Calculated properties

Compound, Symmetry, Method, Result
orthorhombic La₂YbPdPt₂Sn₃, "Amm2, No. 38", r2SCAN, occupation n_4f per Yb atom 13.7; barycentre of the filled part of the Yb 4f band referenced to the Fermi energy -0.60 eV; occupation n_4d per Pd atom 9.2; barycentre of the filled part of the Pd 4d band referenced to the Fermi energy -3.58 eV; occupation n_5d per Pt atom 9.0; barycentre of the filled part of the Pt 5d band referenced to the Fermi energy -3.38 eV
Ba2Pd2As, C2/m, r²SCAN+rVV10, occupation n_5p per Ba atom 6.0; barycentre of the filled part of the Ba 5p band referenced to the Fermi energy -13.75 eV; occupation n_4d per Pd atom 9.5; barycentre of the filled part of the Pd 4d band referenced to the Fermi energy -2.72 eV; occupation n_4s per As atom 1.7; barycentre of the filled part of the As 4s band referenced to the Fermi energy -10.72 eV
orthorhombic Co₆Ga₅Al, "Cmmm, No. 65", r2SCAN, occupation n_3d per Co atom 8.0; barycentre of the filled part of the Co 3d band referenced to the Fermi energy -1.80 eV; occupation n_4s per Ga atom 1.0; barycentre of the filled part of the Ga 4s band referenced to the Fermi energy -7.80 eV; occupation n_4p per Ga atom 2.4; barycentre of the filled part of the Ga 4p band referenced to the Fermi energy -4.59 eV
hexagonal Ca₃AuIn₃Si₂, "P6̄2m, No. 189", r2SCAN, occupation n_3p per Si atom 3.6; barycentre of the filled part of the Si 3p band referenced to the Fermi energy -2.45 eV
orthorhombic Pr₃Au₆Sn₅, "Pmmn, No. 59", r2SCAN, occupation n_5d per Pr atom 2.3; barycentre of the filled part of the Pr 5d band referenced to the Fermi energy -2.49 eV; occupation n_5d per Au atom 9.6; barycentre of the filled part of the Au 5d band referenced to the Fermi energy -5.00 eV; occupation n_5s per Sn atom 1.5; barycentre of the filled part of the Sn 5s band referenced to the Fermi energy -7.68 eV
cubic Sc₆Mg₂ON, "Fm3̄m, No. 225", r2SCAN, occupation n_3d per Sc atom 1.9; barycentre of the filled part of the Sc 3d band referenced to the Fermi energy -1.41 eV; occupation n_2p per O atom 5.0; barycentre of the filled part of the O 2p band referenced to the Fermi energy -6.55 eV; occupation n_2p per N atom 4.3; barycentre of the filled part of the N 2p band referenced to the Fermi energy -4.42 eV
Tl2HgNpBr8, P2/m, r²SCAN+U, "occupation n_6s per Tl atom 2.0; thallium 6s band centre (filled states only, valence band top at zero) -3.45 eV; occupation n_6p per Tl atom 0.7; occupation n_5d per Hg atom 9.9; mercury 5d band centre (filled states only, valence band top at zero) -5.90 eV; occupation n_6d per Np atom 2.2"
monoclinic C₈H₆N₂O, "P2₁/c, No. 14", r²SCAN+rVV10, "occupation n_2p per N atom 3.5; nitrogen 2p band centre (filled states only, valence band top at zero) -5.00 eV"
tetragonal Y₂CoAl₈, "P4/mmm, No. 123", r2SCAN, occupation n_4d per Y atom 2.7; barycentre of the filled part of the Y 4d band referenced to the Fermi energy -2.55 eV; occupation n_3d per Co atom 8.1; barycentre of the filled part of the Co 3d band referenced to the Fermi energy -1.90 eV; occupation n_3p per Al atom 2.1; barycentre of the filled part of the Al 3p band referenced to the Fermi energy -3.33 eV
CrIrO4, P2/c, r²SCAN+U, occupation n_3d per Cr atom 4.0; barycentre of the filled part of the Cr 3d band referenced to the Fermi energy -3.09 eV; occupation n_5d per Ir atom 6.5; barycentre of the filled part of the Ir 5d band referenced to the Fermi energy -4.01 eV; occupation n_2p per O atom 4.9; barycentre of the filled part of the O 2p band referenced to the Fermi energy -4.63 eV
Pb4MgTi2WO12, I4/mmm, r2SCAN, "occupation n_5d per W atom 3.0; tungsten 5d band centre (filled states only, valence band top at zero) -4.62 eV; occupation n_2p per O atom 5.0; oxygen 2p band centre (filled states only, valence band top at zero) -2.46 eV"
triclinic C₈H₁₂Cl₆CuN₄S₂, "P1̄, No. 2", r²SCAN+rVV10, "occupation n_3d per Cu atom 9.3; copper 3d band centre (filled states only, valence band top at zero) -2.09 eV; occupation n_2p per C atom 2.6; carbon 2p band centre (filled states only, valence band top at zero) -5.71 eV; occupation n_2p per N atom 3.8; nitrogen 2p band centre (filled states only, valence band top at zero) -6.47 eV"